Calculations on a C atom (in C4H11OSi; bonded to 3 H and C) of the adsorbed product of the step O-H* + SiMe3(OEt) → O-SiMe2(OEt)* + CH4 on amorphous SiO2 with 4.1 OH per nm² (coverage 0.69 per nm²) with r2SCAN ΔSCF on r2SCAN+rVV10 geometries (remark: not checked against measurements; one small patch, and a learned potential made the glass; the surface is metastable, as it has a lower form; the product may have lower forms) yield a core-level C 1s binding-energy shift (relative to C bonded to 3 H and C in gaseous SiMe3(OEt)) of -0.08 eV, an initial-state part of the C 1s shift (relative to C bonded to 3 H and C in gaseous SiMe3(OEt)) of 0.66 eV and a final-state (screening) part of the C 1s shift (relative to C bonded to 3 H and C in gaseous SiMe3(OEt)) of -0.74 eV.